DFT results

Calculations on interstitial Hf in amorphous TaB2 (initially placed in the largest voids and relaxed, averaged over sites) with r2SCAN (remark: this method missed its lab check; a learned potential made the glass; other atoms move most in some hops; some hops don't start from their lowest state; the glass settled further at some sites; single hops understate the barrier to diffusion) yield a barrier of the easiest single hop of 3.17 eV and a solution energy at the easiest hop's saddle (against bulk Hf) of 2.72 eV.
With RPBE on r2SCAN geometries, we obtain for interstitial V in amorphous Ni55W45 (initially placed in the largest voids and relaxed, averaged over sites) (remark: the same calculation in r2SCAN missed its lab check; a learned potential made the glass; single hops understate the barrier to diffusion) a barrier of the easiest single hop of 2.28 eV.
Calculations on interstitial Ag in amorphous Mo2C (initially placed in the largest voids and relaxed, averaged over sites) with RPBE on r2SCAN geometries (remark: the same calculation in r2SCAN missed its lab check; a learned potential made the glass; other atoms move most in some hops; single hops understate the barrier to diffusion) yield a barrier of the easiest single hop of 2.07 eV and a solution energy at the easiest hop's saddle (against bulk Ag) of 4.64 eV.
With RPBE on r2SCAN geometries, we obtain for interstitial Au in amorphous Ni60Nb40 (initially placed in the largest voids and relaxed, averaged over sites) (remark: the same calculation in r2SCAN missed its lab check; a learned potential made the glass; single hops understate the barrier to diffusion) a barrier of the easiest single hop of 1.04 eV.
With RPBE on r2SCAN geometries, we obtain for interstitial La in amorphous Pd80Si20 (initially placed in the largest voids and relaxed, averaged over sites) (remark: the same calculation in r2SCAN missed its lab check; a learned potential made the glass; other atoms move most in some hops; single hops understate the barrier to diffusion) a barrier of the easiest single hop of 0.91 eV.
Calculations on interstitial Re in amorphous Ta50C25N25 (initially placed in the largest voids and relaxed, averaged over sites) with r2SCAN (remark: this method missed its lab check; a learned potential made the glass; a lower path may be missing; the glass settled further at some sites; single hops understate the barrier to diffusion) yield a barrier of the easiest single hop of 2.19 eV and a solution energy at the easiest hop's saddle (against bulk Re) of 2.94 eV.